DFT results

Crystal  Symmetry  Method  Remark  Bulk modulus [GPa]
Au2SiSe3  Cmc21  rVV10  doubtful: it relaxed to a cell whose proportions differ from the given one's by over 8%  24
Zr2Pd4HgAu  Cmmm  DFT (PBEsol)  -  178
SrLaZnIn  F-43m  DFT (PBEsol)  -  42
In4NSb2As  Pm  DFT (PBEsol)  -  55
Ba4GeP  P4/mmm  MACE-MPA-0 (machine-learned potential)  -  28
VZr2CN2  Imm2  DFT (PBEsol)  -  259
Ag2Pd3Zn  P4/mmm  hybrid DFT (HSE06)  -  127
ZrHfMo  I4mm  MACE-MPA-0 (machine-learned potential)  -  116
AgMnInS3  P1  DFT (PBEsol)  -  62
Rh2ZnIn  P4/mmm  DFT (PBEsol)  -  188
Ca4AgAs  P2/m  rVV10  -  23
Ni2TaPO7  Cm  MACE-MPA-0 (machine-learned potential)  not the ground state  117